Formula & System & Functional & Remark & log10 of the first-order rate constant for reaction of the adsorbed species, in s⁻¹, at 250 °C \\
\hline
Ru(0001), with a full layer of H in fcc hollows & reaction Ru(EtCp)2 → Ru(EtCp)* + EtCp* (Ru(EtCp)2 = bis(ethylcyclopentadienyl)ruthenium), 1.01 nm² cell, gas at 10 Pa & transition-state theory on optB88-vdW//r2SCAN+rVV10 & r2SCAN+rVV10 missed its lab check on sticking probabilities; another reaction may be faster; crowded by its periodic images; the saddle may be that of another motion; with estimated vibrations & -6.3 \\
amorphous Si3N4 with 4.3 NH2 and 4.3 NH per nm² & reaction [C7H5O2]* + Ru(EtCp)2 → EtCp* + [C7H5O2]Ru(EtCp) (Ru(EtCp)2 = bis(ethylcyclopentadienyl)ruthenium) at a full inhibitor layer of benzoic acid (bound by PhCOOH + NH2* → C7H5O2* + NH3; 4.3 per nm²), less one molecule per cell,, 1.16 nm² cell, gas at 10 Pa & transition-state theory on ωB97M-V//r2SCAN+rVV10 & not checked against measurements; from a constrained structure, not a true saddle; its edge-sharing tetrahedra may be unusually reactive; one patch of a glass that a learned potential made; the slab has a lower form; with estimated vibrations & -55.1 \\
a-SiO$_{2}$ with an OH site density of 4.1 sites/nm² & reaction O-H* + Ru(EtCp)(dmpd) → O-Ru(dmpd)* + EtCpH (Ru(EtCp)(dmpd) = (2,4-dimethylpentadienyl)(ethylcyclopentadienyl)ruthenium), supercell area 1.45 nm², p$_{gas}$ = 10 Pa & transition-state theory on ωB97M-V//r2SCAN+rVV10 & r2SCAN+rVV10 missed its lab check on sticking probabilities; an approximate top, which may be no true saddle; one patch of a glass that a learned potential made; the saddle may be that of another motion; the slab has a lower form; with estimated vibrations & -2.5 \\
clean TiN(100) & reaction Ru(dmbd)(CO)3 → Ru(CO)3* + dmbd* (Ru(dmbd)(CO)3 = tricarbonyl(2,3-dimethylbutadiene)ruthenium) at a full inhibitor layer of butanal (bound by butanal → C4H7O* + ½ H2; 5.6 per nm²), supercell area 1.78 nm², p$_{gas}$ = 10 Pa & transition-state theory on rev-vdW-DF2//r2SCAN+rVV10 & not checked against measurements; from a constrained structure, not a true saddle; the inhibitors move aside, over an unknown barrier; with estimated vibrations & -43.6 \\
clean W(110) & reaction Hf(NMe2)4 → Hf(NMe2)3* + NMe2* (Hf(NMe2)4 = tetrakis(dimethylamido)hafnium) at a full inhibitor layer of 1,3-diisopropylimidazol-2-ylidene (bound by IiPr → C9H15N2* + ½ H2; 1.3 per nm²), supercell area 1.48 nm², p$_{gas}$ = 10 Pa & transition-state theory on optB88-vdW//r2SCAN+rVV10 & not checked against measurements; from a constrained structure, not a true saddle; the top may be a constrained point on the way into the layer; with estimated vibrations & -1.7 \\
amorphous Si$_{2}$N$_{2}$O surface terminated with 1.7 NH$_{2}$, 3.4 OH and 3.4 NH groups per nm² & reaction O-H* + GeCl4 → O-GeCl3* + HCl, supercell area 1.18 nm², p$_{gas}$ = 10 Pa & transition-state theory on rev-vdW-DF2//r2SCAN+rVV10 & this method missed its lab check on sticking probabilities; includes a surface proton's move; its edge-sharing tetrahedra may be unusually reactive; one patch of a glass that a learned potential made; the slab has a lower form; with estimated vibrations & 6.7 \\
a-Al$_{2}$O$_{3}$ with an OH site density of 7.2 sites/nm² & reaction HfCp2Cl2 → Hf(C5H5)2Cl* + Cl* (HfCp2Cl2 = dichlorobis(cyclopentadienyl)hafnium), supercell area 1.11 nm², p$_{gas}$ = 10 Pa & transition-state theory on HSE06-D3(BJ)//r2SCAN+rVV10 & r2SCAN+rVV10 missed its lab check on sticking probabilities; one patch of a glass that a learned potential made; the slab has a lower form & 10.7 \\
a-HfO$_{2}$ with an OH site density of 6.7 sites/nm² & reaction O-H* + Ru(tmm)(CO)3 → O-Ru(CO)3(tmm·H)* (Ru(tmm)(CO)3 = tricarbonyl(trimethylenemethane)ruthenium) at a full inhibitor layer of aniline (bound by aniline + OH* → C6H6N* + H2O; 4.2 per nm²), supercell area 1.19 nm², p$_{gas}$ = 10 Pa & transition-state theory on rev-vdW-DF2//r2SCAN+rVV10 & not checked against measurements; from a constrained structure, not a true saddle; one patch of a glass that a learned potential made; with estimated vibrations & -32.8 \\
bare Cu(111) & reaction Hf(NMe2)4 → Hf(NMe2)3* + NMe2* (Hf(NMe2)4 = tetrakis(dimethylamido)hafnium) at a full inhibitor layer of (dimethylamino)dimethyl(octyl)silane (bound by SiMe2(nOct)(NMe2) → SiC12H28N* + ½ H2; 1.3 per nm²), 1.48 nm² cell, gas at 10 Pa & transition-state theory on rev-vdW-DF2//r2SCAN+rVV10 & not checked against measurements; an unconfirmed saddle; the inhibitors move aside, over an unknown barrier; with estimated vibrations & -3.8 \\
O-Ru(EtCp)* on amorphous TiO$_{2}$ (4.1 OH nm⁻²) formed from Ru(EtCp)2 and O-H* by EtCpH elimination & reaction Ru(EtCp)* + H2 → RuH* + EtCpH, supercell area 1.46 nm², p$_{gas}$ = 10 Pa & transition-state theory on HSE06-D3(BJ)//r2SCAN+rVV10 & not checked against measurements; a lower path may exist; includes a rearrangement of the surface; one patch of a glass that a learned potential made; the adsorbed molecule has a nearly broken bond; the saddle may be that of another motion; with estimated vibrations & -26.0 \\
bare Mo(110) & reaction Hf(NMe2)4 → Hf(NMe2)3* + NMe2* (Hf(NMe2)4 = tetrakis(dimethylamido)hafnium) at a full inhibitor layer of butylphosphonic acid (bound by BuPO3H2 → PC4H10O3* + ½ H2; 5.9 per nm²), 1.54 nm² cell, gas at 10 Pa & transition-state theory on optB88-vdW//r2SCAN+rVV10 & not checked against measurements; a structure isn't fully relaxed; a surface atom is drawn up, over an unknown barrier; an inhibitor lifts off the surface, over an unknown barrier; from a constrained structure, not a true saddle; includes a rearrangement of the surface; its electronic state is in doubt; the inhibitors move aside, over an unknown barrier; the top may be a constrained point on the way into the layer; with estimated vibrations & -48.9 \\